{"formula": "bare RuAl(110) surface", "case": "surface Ru atom (bonded to 6 Al and 4 Ru, and to Cl of the adsorbate; level with the adsorbate-free surface's top heavy atom; one of 3 alike) beside reacted SnCl4 (split into Cl2Sn (on Ru) and 2 × Cl (on Al and Ru)), at a coverage of 1.00/nm²", "xc": "r2SCAN+rVV10", "remark": "other products may be lower", "shortest Ru–Al bond length [Å]": 2.52, "longest Ru-Al bond distance [Å]": 2.66, "shortest Ru–Ru bond [Å]": 2.96, "longest Ru–Ru bond length [Å]": 3.03, "d(Ru–Cl_ads) [Å]": 2.46}